Computed values

GGA-PBE run on Pd6GeSi2 (P-6, no. 174), -2.25% uniaxial strain parallel to [0001] finished: mean strain normal to the load axis = 0.936 %
CHGNet 0.3.0 (machine-learned potential) run on Na3As (P6_3/mmc, no. 194) finished: VRH shear modulus G = 5.55 GPa, Young's modulus E in the Hill approximation = 15.10 GPa, elastic tensor component C11 = 27.43 GPa, elastic tensor component C12 = 19.94 GPa, elastic tensor component C13 = 7.07 GPa, elastic tensor component C33 = 37.72 GPa
r²SCAN run on CrFeBi2 (P-3m1, no. 164) finished: electronic density of states near the Fermi level (within about 0.2 eV) = 0.693 states/eV per atom, ⟨vF⟩ = 4.215 10⁵ m/s, spin polarization ratio near the Fermi energy = -8.17 %, maximum site-projected spin moment = 3.487 μ_B
GGA-PBEsol run on Sr2NbSnO6 (I4/m, no. 87) finished: formation energy from the elements = -2.58 eV atom⁻¹
GGA-PBEsol run on HfTaAlC (P-3m1, no. 164) (remark: doubtful: it includes the strain energy of another functional's geometry) finished: formation energy from the elements = -0.69 eV atom⁻¹
PBEsol+D3 run on Zn2SnGeN4 (Pc, no. 7), -1.5% (010) biaxial strain finished: computed band-gap energy = 0.70 eV
GLLB-SC run on PbTiO3 (Amm2) finished: harmonic mean of the directional hole effective masses = 0.583 mₑ
LDA run on ScInGa2O6 (R3) finished: unit-cell edge length a = 5.175 angstrom, cell parameter along the c axis = 13.63 angstrom, calculated density = 6.228 g/cm³, average nearest-neighbour interatomic distance = 1.955 angstrom, shortest O–X distance (X in the first shell) = 1.925 angstrom, longest center-to-vertex distance in the O coordination polyhedron = 2.234 angstrom
HSE06@PBE run on SrHfO3 (Cmcm, no. 63), +0.5% uniaxial strain parallel to [100] finished: computed band-gap energy = 5.73 eV; vs lab value: unstrained SrHfO3 (cubic perovskite, Pm-3m): band gap 6.1 eV
GGA-PBE run on ordered Sc0.5Ga0.5N (R-3m, no. 166), +1% (0001) biaxial strain finished: strain energy Es = 3.001 meV/atom, mean in-plane stress σ∥ (positive = tensile) = 4.621 GPa
GGA-PBE run on In5Ga2P4As3 (R3m, no. 160) finished: formation energy from the elements = -0.24 eV atom⁻¹
optB88-vdW run on TiMoSi2 (Pmc2_1, no. 26), +2.25% (100) biaxial strain finished: V/N = 14.7 Å³/atom
GGA-PBEsol run on CaZrO3 (P4mm), on the lattice of PbZrO3 (remark: without LO-TO splitting) finished: maximum zone-center phonon frequency (no LO-TO splitting) = 572 1/cm
PET-OMat-S (machine-learned potential) run on Nb2TiWO8 (Cm, no. 8) finished: V/N = 14.0 Å³/atom
LDA run on CoNiGeSi (P2_1, no. 4), +2.4% uniaxial strain parallel to [010] finished: V/N = 11.3 Å³/atom
r²SCAN run on 2H-SiC (P6_3mc, no. 186) finished: elastic tensor component C33 = 577.5 GPa, elastic tensor component C44 = 165.7 GPa, ν_VRH = 0.157, hardness (Vickers, empirical estimate) = 30.57 GPa, longitudinal sound speed in the polycrystalline material = 12.43 km s⁻¹, shear sound speed (polycrystalline) = 7.925 km s⁻¹; vs lab value: SiC (hexagonal, P63mc): Vickers hardness 2500 kgf/mm² (load 50-1000 g); SiC (phase not stated): Poisson's ratio 0.17 (single crystal), longitudinal speed of sound 13.06 km/s (approximate), transverse speed of sound 7.8 km/s (ceramic, armour-grade tile, density 3.154 g/cm3, ultrasonic)
GGA-PBEsol run on B3NP2 (Imm2), +2% biaxial strain in the (100) plane finished: lowest Γ-point phonon frequency excluding acoustic modes (imaginary reported as negative) = 290.6 1/cm
MACE-MPA-0+D3(BJ) (machine-learned potential) run on LuAlO3 (R3c, no. 161) (remark: doubtful) finished: V/N = 9.8 Å³/atom
GGA-PBE run on Pb2ZrSnO6 (Amm2) finished: average electron effective mass = 0.32 mₑ
RPBE run on Os2BSb (P2_1, no. 4) finished: computed band-gap energy = 0.00 eV
PBE0 run on Sr2TiPbO6 (I4/m, no. 87) finished: computed band-gap energy = 3.65 eV
GGA-PBE run on MnFe2Ni3P2 (C2) finished: magnetic moment per atom = 0.85 Bohr magnetons per atom
MACE-MPA-0 (machine-learned potential) run on YAlN2 (Pmmn, no. 59) (remark: without LO-TO splitting) finished: maximum zone-center phonon frequency (no LO-TO splitting) = 598 1/cm
GGA-PBE run on CoB (Cmcm, no. 63), +1.2% uniaxial strain parallel to [100] finished: longest center-to-vertex distance in the B coordination polyhedron = 2.146 angstrom, mean strain normal to the load axis = -0.371 %